Task: estimate the kinetic Monte Carlo on the mean of r2SCAN and BEEF-vdW result for oxygen on Ru(0001) at +2% strain, after 30 L of O2 at 200 K.
Answer: surface coverage of O atoms 0.79 ML

Task: estimate the kinetic Monte Carlo on PET-MAD (a learned potential) result for the oxygen left on a one-atom-thick platinum overlayer on the (0001) face of ruthenium by an exposure of 3 L to O<sub>2</sub> at 350 K.
Answer: surface coverage of O atoms 0.41 ML

Q: What does kinetic Monte Carlo on BEEF-vdW (VASP) give for O/Rh(111) after exposure to 4.6 L of O<sub>2</sub> at 450 K?
A: The surface coverage of O atoms is 0.35 ML.

Task: estimate the kinetic Monte Carlo on r2SCAN (VASP) result for the oxygen left on a one-atom-thick molybdenum overlayer on the (110) face of tungsten by an exposure of 30 L to O<sub>2</sub> at 200 K.
Answer: surface coverage of O atoms 0.60 ML

Task: estimate the kinetic Monte Carlo on the mean of r2SCAN and BEEF-vdW result for the oxygen left on a one-atom-thick rhodium overlayer on the (111) face of iridium by an exposure of 300 L to O<sub>2</sub> at 600 K.
Answer: surface coverage of O atoms 0.56 ML

Task: estimate the kinetic Monte Carlo on the mean of r2SCAN and BEEF-vdW result for O/Os(0001) after exposure to 30 L of O<sub>2</sub> at 400 K.
Answer: surface coverage of O atoms 0.56 ML

Q: What does kinetic Monte Carlo on the mean of r2SCAN and BEEF-vdW give for O/W(110) after exposure to 3 L of O<sub>2</sub> at 350 K?
A: The surface coverage of O atoms is 0.30 ML.

Q: What does kinetic Monte Carlo on r2SCAN (VASP) give for the oxygen left on a one-atom-thick palladium overlayer on the (0001) face of ruthenium by an exposure of 1 L to O<sub>2</sub> at 450 K?
A: The surface coverage of O atoms is 0.00 ML.

Task: estimate the kinetic Monte Carlo on BEEF-vdW (VASP) result for oxygen on Zr(0001), after 300 L of O2 at 600 K.
Answer: surface coverage of O atoms 1 ML

Q: What does kinetic Monte Carlo on r2SCAN (VASP) give for oxygen on Mo(110), after 3 L of O2 at 350 K?
A: The surface coverage of O atoms is 0.09 ML.

Task: estimate the kinetic Monte Carlo on BEEF-vdW (VASP) result for the oxygen left on a one-atom-thick palladium overlayer on the (111) face of gold by an exposure of 10 L to O<sub>2</sub> at 450 K.
Answer: surface coverage of O atoms 0.01 ML

Q: What does kinetic Monte Carlo on r2SCAN (VASP) give for the oxygen left on a one-atom-thick ruthenium overlayer on the (0001) face of rhenium by an exposure of 14 L to O<sub>2</sub> at 200 K?
A: The surface coverage of O atoms is 0.40 ML.